DFT results

* rhombohedral rubidium americium oxide RbAmO$_2$ (space group R$\bar{3}$m, rhombohedral): r2SCAN shifted to the HSE06 gap theoretical E$_{onset}$ − E$_g$ 0.05 eV, threshold energy for direct absorption of 10 per micrometer 2.50 eV, direct-transition absorption coefficient α(589 nm) 0.00 per μm, maximum theoretical PV efficiency for a 0.5-micrometer-thick absorber (direct absorption only) 16.9 %
* La2Au4GaSi3 (space group P-4m2): r2SCAN meta-GGA atomic volume 19.9 Å^3/atom
* hexagonal Na-Ti-Bi compound NaTi$_3$Bi$_5$ (space group P6/mmm, hexagonal): r2SCAN+rVV10 density of states at the Fermi energy 0.46 per eV per atom
* monoclinic lead gallium chloride Pb$_3$Ga$_2$Cl$_8$ (space group C2/m, monoclinic): r2SCAN+rVV10 main component V$_{zz}$ of the EFG tensor at Ga -0.57 ×10²¹ V/m², (V$_{xx}$ − V$_{yy}$)/V$_{zz}$ at the Ga site 0.38, magnitude of C$_Q$(Ga) 2.34 MHz, highest Ga NQR frequency 1.20 MHz
* tetragonal AsB$_2$Mg$_2$Ni$_5$ (space group P4/mbm, tetragonal): r2SCAN meta-GGA density of states at the Fermi energy 0.46 per eV per atom
* CaThN2 (space group I41/amd): r2SCAN meta-GGA convex hull distance ΔE$_{hull}$ 0.0 meV/atom, cohesive energy of the solid 6.04 eV atom⁻¹, calculated density 7.44 g/cm^3, SOC-corrected formation energy -1.644 eV atom⁻¹
* hexagonal yttrium palladium indium germanide Y$_3$PdIn$_3$Ge$_2$ (space group P$\bar{6}$2m, hexagonal): r2SCAN meta-GGA shortest Pd–In distance 2.80 angstrom, shortest In–Ge distance 2.83 angstrom, shortest Y–Pd distance 3.00 angstrom
* triclinic C$_{34}$H$_{30}$N$_4$O$_{12}$ (space group P$\bar{1}$, triclinic): r2SCAN+rVV10 average Bader charge of C 0.32 e, average Bader charge of H 0.31 e, average Bader charge of O -1.25 e, average Bader charge of N -1.30 e